| Crystal | Symmetry | Theory | Result |
|---|---|---|---|
| ordered Ge<sub>0.5</sub>Si<sub>0.5</sub>O<sub>2</sub> | C2, no. 5 | r²SCAN | ρ 3.40 g/cm3; signed distance to the hull of all other phases (positive above) 54 meV atom⁻¹; atomization energy per atom 5.68 eV/atom |
| MgHgSi2P4 | I-4 | DD-RSH-CAM with spin-orbit coupling | theoretical E<sub>gap</sub> 2.2 eV |
| ordered Sr<sub>0.5</sub>Ca<sub>0.5</sub>Se<sub>0.5</sub>S<sub>0.5</sub> | R3m, no. 160 | HSE06 | theoretical E<sub>gap</sub> 3.1 eV |
| Li<sub>4</sub>Cs<sub>2</sub>Se<sub>2</sub>S | I4/mmm, no. 139 | HSE06 | theoretical E<sub>gap</sub> 3.4 eV |